DFT results

InAl5N5As [P3m1, trigonal], point defect S_N (site 1 of 5), 1 of 15 replaced by r2SCAN meta-GGA (remark: doubtful) -> substitution energy 2.0 eV
tetragonal lead titanium oxide [P4mm, tetragonal], point defect Re_Pb, 1 of 8 replaced by optB88-vdW (remark: doubtful: it includes the strain energy of another functional's geometry) -> substitution energy 4.1 eV
tetragonal zirconium oxide, point defect Gd_Zr, 1 of 8 replaced by SevenNet-l3i5 (machine-learned potential) -> substitution energy 1.9 eV
B1 indium(III) arsenide, point defect Ni_In, 1 of 16 replaced by DFT-LDA (remark: doubtful: it includes the strain energy of another functional's geometry) -> substitution energy 0.2 eV